First-principles data

| compound | symmetry | system | method | remark | result |
|---|---|---|---|---|---|
| tetragonal carbon dioxide | No. 136 | external pressure of 4 GPa | rev-vdW-DF2 | - | calculated band gap 6.54 eV |
| tetragonal Ru2ZrN | No. 129 | with the lattice vectors of ZrNb2N | r2SCAN meta-GGA | doubtful | arithmetic mean of the Voigt and Reuss shear moduli 64.43 GPa; Young's modulus (Voigt–Reuss–Hill average) 160.4 GPa; elastic tensor component C11 200.9 GPa; elastic tensor component C12 50.69 GPa; elastic tensor component C13 78.96 GPa; elastic tensor component C33 132.8 GPa |
| rhombohedral bismuth nickelate | No. 160 | - | MS-B86bl | doubtful: it includes the strain energy of another functional's geometry | formation energy per atom -0.82 eV atom⁻¹ |
| rhombohedral americium phosphide | No. 166 | - | HSE06 hybrid DFT | not the ground state | DOS near E_F (about ±0.4 eV) 0.757 states/eV per atom; largest local spin magnetic moment μ_spin 6.023 μB |